First-principles data

cerium fluorosulfide in P4/nmm by DFT-r2SCAN (remark: doubtful: it includes the strain energy of another functional's geometry) -> formation energy -3.29 eV/atom